First-principles data

ScCoSi2 (Pnma) by r2SCAN → plasma frequency 2.24 eV, rms Fermi velocity 3.59 ×10⁵ m/s, resistivity times mean free path 38.5 ×10⁻¹⁶ Ω m², lowest plasma frequency 1.15 eV, highest plasma frequency 3.01 eV, resistivity times mean free path along best axis 23.4 ×10⁻¹⁶ Ω m²